First-principles data

When a Ga atom (neighbours O at 1.83, 1.86, 1.86 and 1.88 Å; nearest metal Zn at 3.08 Å; 4.58 Å from the defect) at an O vacancy (charge +1; the missing O was bonded to 1 In and 3 Zn; nearest metals Zn at 1.9 Å, Zn at 2.1 Å, In at 2.1 Å, Zn at 2.5 Å and Ga at 3.3 Å) in amorphous InGaZnO4 is calculated with HSE06 on r2SCAN geometries (remark: a learned potential made the glass; it may ionize in a larger cell; this form is never the stable one in HSE06), the l = 0 component of the spin population in the atom's PAW augmentation sphere is 0.007 electrons, the p contribution to the atom's net spin in its projector augmented-wave (PAW) sphere is 0.005 electrons and the d-projected spin population within the atomic PAW sphere is 0.001 electrons.